Computed values

Compound	System	Functional	Remark	Result
the aqueous cleavage of the Si-N bond of Si(CH3)(OH)2-NHSiH3 (a cluster model of SiCN) by H3PO4 with H3O⁺	3 further explicit waters, etchant at 1 mol/L, its parts already together, associative path	ωB97M-V/C-PCM//B3LYP-D4	this method missed its lab check	relative Gibbs energy of the pre-reactive complex (25 °C, separated reactants as zero) 11.2 kJ/mol; Gibbs energy of activation Δ‡G for TS1 measured from the isolated reactants (formation of the Si-O bond, 25 °C) 48.3 kJ/mol; Gibbs free energy of the intermediate (adduct) relative to the separated reactants at 25 °C 13.2 kJ/mol; G_rel of the product complex (25 °C, reference: infinitely separated reactants) -51.8 kJ/mol
oxidation of the SiGe model compound SiH2(GeH3)–H at the Si–H bond with ClO⁻ in aqueous solution	3 more waters included explicitly, 1 mol dm⁻³ etchant, oxidation proceeds stepwise	PBE0-D3(BJ)/SMD//B3LYP-D4	this method missed its lab check	relative Gibbs energy of the pre-reactive complex (25 °C, separated reactants as zero) 30.6 kJ/mol; Gibbs energy of activation Δ‡G for TS1 measured from the isolated reactants (formation of the Si-O bond, 25 °C) 47.4 kJ/mol; Gibbs free energy of the intermediate (adduct) relative to the separated reactants at 25 °C 43.0 kJ/mol; free energy of the second transition state with respect to the isolated reactants, H–O bond making, Si–H bond breaking and O–Cl bond breaking, 25 °C 70.4 kJ/mol; G_rel of the product complex (25 °C, reference: infinitely separated reactants) -364.9 kJ/mol